First-principles data

hybrid DFT (HSE06) run on AgZnIn2 (Amm2) finished: calculated band gap = 0.0 eV
DFT (r2SCAN) run on La2CoGaSb (P4/mmm) finished: E_form = -0.7 eV/atom
DFT (r2SCAN) run on Cs2ZnF5 (P4/mmm), -2% (001) biaxial strain finished: lowest optical-branch frequency at the BZ center (negative for an imaginary mode) = 57.55 cm-1
SOGGA run on K2CdCl2Br2 (I4/mmm) (remark: doubtful) finished: hole conductivity effective mass (directional harmonic mean) = 1.544 mₑ